{"compound": "cubic AlFeIrMn", "space_group": "F-43m", "method": "r2SCAN", "Drude plasma frequency [eV]": 3.53, "r.m.s. Fermi speed [×10⁵ m/s]": 3.84, "interconnect figure of merit ρλ [×10⁻¹⁶ Ω m²]": 16.2}